{"formula": "reaction Sc(Me-amd)Cp2(g) + Al(N(CH3)2)3(g) → ScAl(s) + 15/2 C2H2(g) + 5 HCN(g) + 17/2 H2(g)", "case": "Me-amd: N,N'-dimethylacetamidinate", "xc": "rev-vdW-DF2", "remark": "this method missed its lab check, putting depositions too far uphill", "ΔEel for the reaction [eV]": 31.47, "ΔG_rxn (200 °C, each gas at 1 bar) [eV]": 15.29, "ΔG_rxn (300 °C, each gas at 1 bar) [eV]": 12.51, "ΔG_rxn (400 °C, each gas at 1 bar) [eV]": 9.71}
{"formula": "non-crystalline In–Ga–Zn oxide with [In]:[Ga]:[Zn] = 2:3:1", "case": "Ga atom (neighbours O at 1.86, 1.91, 1.94 and 2.26 Å; H at 1.68 Å; nearest metal Zn at 3.02 Å; 1.68 Å from the defect) at an O vacancy with one H 5.5 Å away (charge +1; as H on metal; the missing O was bonded to 1 In and 2 Ga; the metals nearest to the vacant site are Ga at 1.8 Å, Ga at 2.1 Å, In at 2.3 Å, Ga at 2.8 Å and Ga at 3.3 Å)", "xc": "HSE06 ΔSCF on r2SCAN geometries", "remark": "not checked against measurements; a learned potential made the glass; without the cell's charged background, about 0.2 eV higher per unit of positive charge", "Ga 2p chemical shift in binding energy, referenced to the average of all Ga sites in the defect-free film [eV]": 0.40}
{"formula": "β-Si3N4(0001) slab with 6.0 NH2 and 6.0 NH surface sites per nm²", "case": "reaction N-H* + ZnMe2 → N-ZnMe* + CH4 (first ligand exchange), slab area 1.50 nm² per cell", "xc": "transition-state theory on HSE06-D3(BJ)//r2SCAN+rVV10 with a CCSD(T) cluster correction", "remark": "r2SCAN+rVV10 missed its lab check on barriers", "log10 surface reaction rate constant (s⁻¹, from the adsorbed state, 300 °C)": 0.9, "log10 surface reaction rate constant (s⁻¹, from the adsorbed state, 400 °C)": 2.6}
{"formula": "α-Al2O3", "sg": "R-3c", "case": "Zn on Al's site next to a vacancy of O, in its lowest form at each charge", "xc": "DD-r2SCAN", "remark": "not checked against measurements", "relaxation volume ΔV_rel of the -1 charge state, Fermi energy at the valence band edge [Å³]": 2.8, "relaxation volume in charge state -1 with the Fermi level at the conduction band minimum [Å³]": -5.3, "∂E^f/∂ε_biax, (001) plane, tensile ε > 0, q = -1, EF = VBM [meV/%]": -146, "lowest slope of formation energy vs. tensile strain among defect orientations, uniaxial stress along [100], charge -1, Fermi level at the valence band maximum [meV/%]": -83, "upper limit over orientations of the formation energy vs. tensile strain slope, uniaxial stress along [100], charge -1, Fermi energy at the valence band edge [meV/%]": -16}
{"formula": "monoclinic ZrO2", "sg": "P21/c", "case": "vanadium (V, which isn't a vacancy) on Zr's site, net spin 1 μB at charge +2 and 0 μB at charge +1", "xc": "HISS", "remark": "the same atoms are lower as another defect; the host also self-traps holes; such values missed their lab check", "vertical valence-band-to-defect transition energy, initial charge +2 [eV]": 2.32}
{"formula": "(2×1)-reconstructed Si(100) surface with each dimer atom capped by one F", "case": "N atom (bonded to 3 Si of the surface) of reacted NF3 (split into N (on Si) and 3 × F (on Si)), surface coverage 0.85 nm⁻²", "xc": "r2SCAN+rVV10", "remark": "other products may be lower", "distance from N to the nearest surface Si atom [Å]": 1.71, "maximum N–Si bond distance to the substrate [Å]": 1.82, "vertical distance above the highest heavy atom of the adsorbate-free surface [Å]": -2.0}
{"formula": "near-interface hydrogen interstitial in HfO2/SiO2/strained Si0.75Ge0.25(001) (lattice-matched in plane to Si)", "case": "0.3 Å into the amorphous SiO2 from interface 4, the lower (001) face of Si0.75Ge0.25 against SiO2, bonded to 1 O at charge +1, bonded to 1 Si at charge -1, Fermi level at the VBM of Si0.75Ge0.25, against H2 molecules", "xc": "r²SCAN", "remark": "one site in one model; not converged with the cell's size; its depth differs with its charge; not checked against measurements", "ΔEf, charge state -1 [eV]": 0.28}
{"formula": "interstitial H in a non-crystalline In-Ga-Mg mixed oxide (In:Ga:Mg = 1:1:1 by moles of metal)", "case": "realization no. 1 of the 154-atom cell", "xc": "r2SCAN + transition-state theory", "remark": "a learned potential made the glass; the activation energy is too high, to judge by measurements on In-Ga-Zn oxides; corrected for the glass's own relaxation", "log₁₀(D / cm² s⁻¹) in charge state +1 at 100 °C": -16.6, "log₁₀(D / cm² s⁻¹) in charge state +1 at 200 °C": -13.5, "log₁₀(D / cm² s⁻¹) in charge state +1 at 300 °C": -11.4, "log₁₀(D / cm² s⁻¹) in charge state +1 at 400 °C": -10.0}